Computed values

[r2SCAN] BiU3N4 (P4/mmm): Fermi-level density of states = 0.33 per eV per atom
[r2SCAN with spin–orbit coupling] WSnPbO₆ (P-31c): valence-band spin splitting = 0.00 meV, linear spin-splitting coefficient for holes = 0.00 eV Å, spin splitting of the conduction band = 0.00 meV, CB spin-splitting coefficient α = 0.00 eV Å
[r2SCAN] Ca2MgPt2Sn3 (Cm): minimum magnesium–platinum bond distance d_min = 2.72 Å, minimum platinum–tin bond distance d_min = 2.74 Å, minimum calcium–platinum bond distance d_min = 3.00 Å
[r2SCAN] Ga₇PdBa₂ (P-4m2): imaginary part of the interband dielectric function at 3 eV = 14, imaginary part of the interband dielectric function at 5 eV = 7.1